| Formula | Space group | Case | Theory | Remark | Result |
|---|---|---|---|---|---|
| Au5Sn | R32 | neutral Sn vacancy, 24-atom cell, Sn-rich | SevenNet-0 (machine-learned potential) | doubtful: it relaxed to a cell whose proportions differ from the given one's by over 8% | defect formation enthalpy ΔH_f 0.59 eV |
| CuAu-type LiBi | - | (110) surface, 11.8 Å thin film | optB86b-vdW | - | work function Φ 4.13 eV |